DFT results

formula	space group	method	structural energy difference relative to the P3121 form [meV per atom]
β-cristobalite silicon dioxide	I4̄2d	DFT-LDA	11.40